Co3Ni3Cu in P63/m was studied in MACE-MPA-0 (machine-learned potential), where its G_VRH equals 86.00 GPa, its isotropic Young's modulus in the Voigt–Reuss–Hill (VRH) scheme equals 223.9 GPa, its C11 equals 317.8 GPa, its C12 equals 147.9 GPa, its C13 equals 101.5 GPa and its C33 equals 356.7 GPa.
Within PET-OMat-S (machine-learned potential), HfTiTa2Ge2 in I4mm is found to have a G_VRH of 57.37 GPa, an isotropic Young's modulus in the Voigt–Reuss–Hill (VRH) scheme of 152.5 GPa, a C11 of 192.5 GPa, a C12 of 164.4 GPa, a C13 of 77.75 GPa and a C33 of 314.8 GPa.
Within PET-MAD-S 1.6 (machine-learned potential), zinc-blende AlP in F-43m is found to have a G_VRH of 47.56 GPa, an isotropic Young's modulus in the Voigt–Reuss–Hill (VRH) scheme of 119.0 GPa, a C11 of 122.0 GPa, a C12 of 58.42 GPa, a C44 of 62.29 GPa and a Poisson's ratio (Hill) of 0.251.
monoclinic ordered Hf₀.₄Zr₀.₆S₁.₄Se₀.₆ in Cm was studied in SevenNet-0+D3(BJ) (machine-learned potential), where its G_VRH equals 22.86 GPa, its isotropic Young's modulus in the Voigt–Reuss–Hill (VRH) scheme equals 57.76 GPa and its Poisson's ratio (Hill) equals 0.264.
Within LDA, Cd4SeTe3 in Amm2 is found to have a G_VRH of 15.28 GPa, an isotropic Young's modulus in the Voigt–Reuss–Hill (VRH) scheme of 41.40 GPa, a Poisson's ratio (Hill) of 0.354, a vL (polycrystal) of 3.386 km s⁻¹, a S-wave velocity of the polycrystalline material of 1.607 km s⁻¹ and a Debye temperature from elastic constants of 169.6 K.
Within PBEsol, tetragonal AgFeI₄ in I4̄ (remark: not the ground state) is found to have a G_VRH of 4.86 GPa, an isotropic Young's modulus in the Voigt–Reuss–Hill (VRH) scheme of 12.27 GPa, a C11 of 13.24 GPa, a C12 of 4.05 GPa and a C13 of 7.30 GPa.
Within PBEsol, monoclinic Ba₃Zn₂P₄ in C2/m is found to have a G_VRH of 32.44 GPa, an isotropic Young's modulus in the Voigt–Reuss–Hill (VRH) scheme of 80.37 GPa, a Poisson's ratio (Hill) of 0.239, a vL (polycrystal) of 4.365 km s⁻¹, a S-wave velocity of the polycrystalline material of 2.558 km s⁻¹ and a Debye temperature from elastic constants of 289.5 K.
monoclinic Cd₃Zn₃S₄Se₂ in Cm was studied in Stillinger-Weber (force field), where its G_VRH equals 35.44 GPa, its isotropic Young's modulus in the Voigt–Reuss–Hill (VRH) scheme equals 90.80 GPa, its Poisson's ratio (Hill) equals 0.281, its vL (polycrystal) equals 4.882 km s⁻¹, its S-wave velocity of the polycrystalline material equals 2.695 km s⁻¹ and its Debye temperature from elastic constants equals 313.3 K.
monoclinic Y₅TiN₆ in C2/m was studied in PET-MAD-S 1.6 (machine-learned potential), where its G_VRH equals 125.6 GPa, its isotropic Young's modulus in the Voigt–Reuss–Hill (VRH) scheme equals 298.9 GPa, its Poisson's ratio (Hill) equals 0.190, its vL (polycrystal) equals 7.537 km s⁻¹, its S-wave velocity of the polycrystalline material equals 4.662 km s⁻¹ and its Debye temperature from elastic constants equals 638.1 K.
Within MACE-MPA-0 (machine-learned potential), monoclinic TiTaO₄ in P2₁/c is found to have a G_VRH of 76.32 GPa, an isotropic Young's modulus in the Voigt–Reuss–Hill (VRH) scheme of 202.0 GPa, a Poisson's ratio (Hill) of 0.323, a vL (polycrystal) of 6.439 km s⁻¹, a S-wave velocity of the polycrystalline material of 3.291 km s⁻¹ and a Debye temperature from elastic constants of 486.3 K.
Within PBEsol, cubic La₄As₃N in Pm3̄m is found to have a G_VRH of 45.75 GPa, an isotropic Young's modulus in the Voigt–Reuss–Hill (VRH) scheme of 114.7 GPa, a highest Gamma-point phonon wavenumber of the calculated cell of 183.0 cm⁻¹, a Poisson's ratio (Hill) of 0.254, a vL (polycrystal) of 4.698 km s⁻¹ and a S-wave velocity of the polycrystalline material of 2.700 km s⁻¹.
tetragonal MgFeNi₂C in P4/mmm was studied in SevenNet-l3i5 (machine-learned potential), where its G_VRH equals 57.39 GPa, its isotropic Young's modulus in the Voigt–Reuss–Hill (VRH) scheme equals 152.6 GPa, its C11 equals 271.1 GPa, its C12 equals 57.39 GPa, its C13 equals 88.55 GPa and its C33 equals 352.0 GPa.
Within HSE06, Ta2Pt2AlIn in P-4m2 is found to have a G_VRH of 85.69 GPa, an isotropic Young's modulus in the Voigt–Reuss–Hill (VRH) scheme of 222.8 GPa, an E_mix (ref. TaPtAl and TaPtIn, both F4̄3m) of 5.020 meV per atom, a Poisson's ratio (Hill) of 0.300, a vL (polycrystal) of 4.810 km s⁻¹ and a S-wave velocity of the polycrystalline material of 2.571 km s⁻¹.
Within PBEsol, monoclinic ordered CuInSe₀.₅S₁.₅ in C2 is found to have a G_VRH of 25.67 GPa, an isotropic Young's modulus in the Voigt–Reuss–Hill (VRH) scheme of 68.88 GPa, a highest Gamma-point phonon wavenumber of the calculated cell of 311.0 cm⁻¹, an E_mix (ref. CuInSe₂ and CuInS₂, both I4̄2d) of 2.080 meV per atom, a Poisson's ratio (Hill) of 0.342 and a vL (polycrystal) of 4.564 km s⁻¹.
monoclinic Sc₂Mo₂C₃ in C2/m was studied in PET-OMat-S (machine-learned potential), where its G_VRH equals 105.9 GPa, its isotropic Young's modulus in the Voigt–Reuss–Hill (VRH) scheme equals 261.7 GPa, its Poisson's ratio (Hill) equals 0.236, its vL (polycrystal) equals 7.291 km s⁻¹, its S-wave velocity of the polycrystalline material equals 4.287 km s⁻¹ and its Debye temperature from elastic constants equals 600.3 K.
Within PBEsol, monoclinic Ba₂Hf₃O₈ in C2/m is found to have a G_VRH of 43.00 GPa, an isotropic Young's modulus in the Voigt–Reuss–Hill (VRH) scheme of 114.6 GPa, a Poisson's ratio (Hill) of 0.333, a vL (polycrystal) of 4.782 km s⁻¹, a S-wave velocity of the polycrystalline material of 2.396 km s⁻¹ and a Debye temperature from elastic constants of 317.6 K.
Within HSE06, triclinic Cs₂AuCuSeS in P1 is found to have a G_VRH of 5.70 GPa, an isotropic Young's modulus in the Voigt–Reuss–Hill (VRH) scheme of 15.06 GPa, a Poisson's ratio (Hill) of 0.321, a vL (polycrystal) of 2.159 km s⁻¹, a S-wave velocity of the polycrystalline material of 1.110 km s⁻¹ and a Debye temperature from elastic constants of 110.0 K.
Within PET-OMat-S (machine-learned potential), tetragonal ZrNbMo₂Cr₄C₄ in I4mm is found to have a G_VRH of 134.6 GPa, an isotropic Young's modulus in the Voigt–Reuss–Hill (VRH) scheme of 339.9 GPa, a highest Gamma-point phonon wavenumber of the calculated cell of 693.1 cm⁻¹, an E_mix (ref. NbMoCr₂C₂ and ZrMoCr₂C₂, both P4mm) of 0.762 meV per atom, a Poisson's ratio (Hill) of 0.262 and a vL (polycrystal) of 7.452 km s⁻¹.
Within SevenNet-l3i5 (machine-learned potential), NaLi2Nb3Rh3In3 in Imm2 is found to have a G_VRH of 18.54 GPa, an isotropic Young's modulus in the Voigt–Reuss–Hill (VRH) scheme of 53.52 GPa, a highest Gamma-point phonon wavenumber of the calculated cell of 394.2 cm⁻¹, an E_mix (ref. LiNbRhIn and NaNbRhIn, both F4̄3m) of -10.45 meV per atom, a Poisson's ratio (Hill) of 0.444 and a vL (polycrystal) of 4.768 km s⁻¹.
Within PBEsol, MgZn3O4 in Pmmm is found to have a G_VRH of 79.23 GPa, an isotropic Young's modulus in the Voigt–Reuss–Hill (VRH) scheme of 207.3 GPa, a Poisson's ratio (Hill) of 0.309, a vL (polycrystal) of 6.842 km s⁻¹, a S-wave velocity of the polycrystalline material of 3.600 km s⁻¹ and a Debye temperature from elastic constants of 562.8 K.
orthorhombic AgCu₂AsS₄ in Pmn2₁ was studied in PET-OMat-S (machine-learned potential), where its G_VRH equals 19.07 GPa, its isotropic Young's modulus in the Voigt–Reuss–Hill (VRH) scheme equals 52.14 GPa, its highest Gamma-point phonon wavenumber of the calculated cell equals 337.3 cm⁻¹, its Poisson's ratio (Hill) equals 0.367, its vL (polycrystal) equals 4.461 km s⁻¹ and its S-wave velocity of the polycrystalline material equals 2.046 km s⁻¹.
Within MACE-MPA-0 (machine-learned potential), tetragonal VMoPt₁₂Pd₂ in I4/mmm is found to have a G_VRH of 77.67 GPa, an isotropic Young's modulus in the Voigt–Reuss–Hill (VRH) scheme of 210.6 GPa, a highest Gamma-point phonon wavenumber of the calculated cell of 185.9 cm⁻¹, an E_mix (ref. VPt₆Pd and MoPt₆Pd, both P4/mmm) of 0.469 meV per atom, a Poisson's ratio (Hill) of 0.356 and a vL (polycrystal) of 4.373 km s⁻¹.
Pd2PtCu2 in Pm was studied in EAM (force field), where its G_VRH equals 47.51 GPa, its isotropic Young's modulus in the Voigt–Reuss–Hill (VRH) scheme equals 130.6 GPa, its highest Gamma-point phonon wavenumber of the calculated cell equals 240.1 cm⁻¹, its E_mix (ref. Pt₃Cu₂ and Pd₃Cu₂, both R3̄m) equals 13.47 meV per atom, its Poisson's ratio (Hill) equals 0.374 and its vL (polycrystal) equals 4.279 km s⁻¹.
tetragonal Ti₈Ta₄Co₃Ni in I4/mmm was studied in MACE-MPA-0 (machine-learned potential), where its G_VRH equals 32.37 GPa, its isotropic Young's modulus in the Voigt–Reuss–Hill (VRH) scheme equals 90.90 GPa, its highest Gamma-point phonon wavenumber of the calculated cell equals 248.0 cm⁻¹, its E_mix (ref. Ti₂TaNi and Ti₂TaCo, both P4/mmm) equals 1.708 meV per atom, its Poisson's ratio (Hill) equals 0.404 and its vL (polycrystal) equals 4.709 km s⁻¹.
trigonal BeZn₂Se₃ in P3m1 was studied in PBEsol, where its G_VRH equals 33.55 GPa, its isotropic Young's modulus in the Voigt–Reuss–Hill (VRH) scheme equals 86.58 GPa, its Poisson's ratio (Hill) equals 0.290, its vL (polycrystal) equals 4.729 km s⁻¹, its S-wave velocity of the polycrystalline material equals 2.570 km s⁻¹ and its Debye temperature from elastic constants equals 311.8 K.
monoclinic La₃Pt₂Cu₄ in C2/m was studied in MACE-MPA-0 (machine-learned potential), where its G_VRH equals 16.54 GPa, its isotropic Young's modulus in the Voigt–Reuss–Hill (VRH) scheme equals 46.16 GPa, its Poisson's ratio (Hill) equals 0.396, its vL (polycrystal) equals 3.246 km s⁻¹, its S-wave velocity of the polycrystalline material equals 1.349 km s⁻¹ and its Debye temperature from elastic constants equals 163.3 K.
Within EAM (force field), rhombohedral Ag₄Cu₃Al in R3m is found to have a G_VRH of 34.25 GPa, an isotropic Young's modulus in the Voigt–Reuss–Hill (VRH) scheme of 93.45 GPa, a C11 of 172.3 GPa, a C12 of 90.31 GPa, a C13 of 81.16 GPa and a C33 of 181.7 GPa.
Within PET-MAD-S 1.6 (machine-learned potential), monoclinic BeHg₄Te₅ in Cm is found to have a G_VRH of 15.53 GPa, an isotropic Young's modulus in the Voigt–Reuss–Hill (VRH) scheme of 41.44 GPa, a Poisson's ratio (Hill) of 0.335, a vL (polycrystal) of 2.904 km s⁻¹, a S-wave velocity of the polycrystalline material of 1.448 km s⁻¹ and a Debye temperature from elastic constants of 151.6 K.
Within PBEsol, rhombohedral SrCaZrPbO₆ in R3 is found to have a G_VRH of 61.83 GPa, an isotropic Young's modulus in the Voigt–Reuss–Hill (VRH) scheme of 160.6 GPa, a C11 of 242.6 GPa, a C12 of 115.8 GPa, a C13 of 85.82 GPa and a C33 of 168.2 GPa.
tetragonal BaAg₂Al₂ in I4/mmm was studied in MACE-MPA-0 (machine-learned potential), where its G_VRH equals 17.75 GPa, its isotropic Young's modulus in the Voigt–Reuss–Hill (VRH) scheme equals 46.07 GPa, its C11 equals 67.02 GPa, its C12 equals 22.96 GPa, its C13 equals 29.86 GPa and its C33 equals 45.93 GPa.
orthorhombic BaO₃ in Aea2 was studied in PBEsol, where its G_VRH equals 17.73 GPa, its isotropic Young's modulus in the Voigt–Reuss–Hill (VRH) scheme equals 47.82 GPa and its Poisson's ratio (Hill) equals 0.349.
monoclinic Ba₃In₂As₃P in Cm was studied in SevenNet-0 (machine-learned potential), where its G_VRH equals 9.21 GPa, its isotropic Young's modulus in the Voigt–Reuss–Hill (VRH) scheme equals 24.45 GPa, its highest Gamma-point phonon wavenumber of the calculated cell equals 224.0 cm⁻¹, its E_mix (ref. Ba₃In₂As₄ and Ba₃In₂P₄, both C2/m) equals 12.32 meV per atom, its Poisson's ratio (Hill) equals 0.328 and its vL (polycrystal) equals 2.628 km s⁻¹.